DFT results

crystal	space group	method	remark	result
niggliite (PtSn)	-	MS0	-	density of states within about 0.2 eV of the Fermi level 0.336 states/eV per atom; mean Fermi velocity 10.47 10⁵ m/s
CTe$_2$	Pnma	r²SCAN+rVV10	doubtful	electron effective mass 0.92 electron masses